Calculated properties

formula	case	functional	remark	result
a-InGaZnO4	O atom (neighbours In at 2.16 Å (which has 6 O), In at 2.19 Å (6 O), In at 2.20 Å (4 O), In at 2.24 Å (6 O); 3.47 Å from the defect) at interstitial H (charge -1; as H on metal; nearest metals Zn at 1.8 Å, In at 1.8 Å, In at 2.6 Å, In at 3.2 Å and Ga at 3.3 Å)	DFT (r2SCAN)	such values missed their lab check; a learned potential made the glass; usually not the lowest form at this charge; includes a lasting rearrangement of the glass	quadrupole coupling C_Q of ¹⁷O -1.09 MHz; field-gradient asymmetry η 0.36
amorphous 2:1:1 indium-gallium-zinc oxide	O atom (bonded to 3 In and 1 Ga; 2.41 Å from the defect) at interstitial H (charge -1; as a hydroxyl; nearest metals Zn at 2.5 Å, Zn at 2.6 Å, Ga at 2.7 Å, In at 2.8 Å and Ga at 3.0 Å)	HSE06 on r2SCAN geometries	such values missed their lab check; a learned potential made the glass; the structure isn't a minimum in HSE06; metals trap two of the electrons, and in HSE06 such forms are almost never as stable as charge +1; includes a lasting rearrangement of the glass	quadrupole coupling C_Q of ¹⁷O -4.64 MHz